First-principles data

We ran HSE06 on CsLiHfSe$_3$ (space group #63) and found that its calculated E$_g$ (direct) is 1.94 eV and its calculated band gap with SOC is 1.76 eV. When CuSe$_2$O$_7$ (space group #15) is calculated with r²SCAN+U+rVV10, the atomic volume is 14 Å^3/atom. We ran r²SCAN+rVV10 on KRh2Sb2 (space group I4/mmm) and found that its shear modulus is 26 GPa and its E is 64 GPa. We ran r²SCAN on Cu$_2$HgZn$_3$Al$_2$Te$_8$ (space group #5) and found that its formation enthalpy is -0.4 eV per atom. We ran r²SCAN on Mn$_3$Fe$_2$Si$_3$ (space group #193) and found that its maximum magnetic moment on an individual atom is 3.21 μB, its spontaneous magnetization is 1.55 T, its magnitude of the spin polarisation P at the Fermi energy is 22 % and its energy gain of the FM state over the most stable alternative spin configuration is 18 meV per magnetic atom. We ran r²SCAN on the (01-15) surface of TaV2C2 (space group R-3m) and found that its surface formation energy is 2.0 J/m². We ran r²SCAN on ErRh3Si2 (space group Imma) and found that its bulk elastic modulus is 189 GPa. We ran r²SCAN+rVV10 on BiSbTe$_4$ (space group #10) and found that its mass density is 7.06 g cm⁻³, its cohesive energy is 2.64 eV per atom and its DOS at the Fermi level is 0.584 per eV per atom.